Formula, Space group, System, Method, Result
Al₃Ir₂Sc, "P6/mmm, hexagonal", cell parameters taken from YIr₂Al₃, GGA-PBEsol, phonon-limited basal-plane resistivity at room temperature 57.04 μΩ·cm; phonon-limited resistivity along the c axis at room temperature 16.04 μΩ·cm; electron-phonon coupling strength λ 0.764; electronic mean free path ℓ at room temperature 4.784 nm
WV₃Si₂C₂, "P3m1, trigonal", -, r²SCAN, phonon-limited basal-plane resistivity at room temperature 39.28 μΩ·cm; electron-phonon coupling strength λ 0.690; electronic mean free path ℓ at room temperature 3.441 nm